We ran DFT (LDA) on a freestanding sheet of BiSbSeTe2 (remark: doubtful) and found that its ionization energy is 5.44 eV.

We ran rSCAN on a sheet of As2Se3 and found that its ionization energy is 5.43 eV.

We ran DFT-r2SCAN on a freestanding sheet of ordered TiSe0.25S1.75 (uniaxially strained by +0.75% along a shortest lattice vector) (remark: doubtful: the cells may differ in a second way, such as a distortion that only some of them made, so their differences needn't come from the stated change) and found that its ionization energy is 5.79 eV.

We ran HSE06@PBE on a freestanding sheet of ordered Sb2Se1.5Te1.5 (in-plane strain: -1.5%, biaxial) and found that its ionization energy is 5.04 eV.

When a freestanding sheet of InS is calculated with SCAN, the ionization energy is 5.99 eV.

We ran DFT (LDA) on a freestanding sheet of Sb2Te3 and found that its ionization energy is 5.18 eV.

When a freestanding sheet of Sn3SSe5 is calculated with DFT-PBE (remark: doubtful), the ionization energy is 6.03 eV.

We ran RPBE on a freestanding sheet of HfSSe (fixed PtSSe cell) (remark: doubtful) and found that its ionization energy is 5.63 eV.